Compound, Symmetry, System, Functional, Total energy per atom referenced to zero strain [meV atom⁻¹], Mean in-plane stress σ∥ (positive = tensile) [GPa]
monoclinic In3Ga4P6As, "Cm, monoclinic", "-2.25% biaxial strain parallel to (100), zero out-of-plane strain", PET-MAD-S 1.6 (machine-learned potential), 12.84, -4.193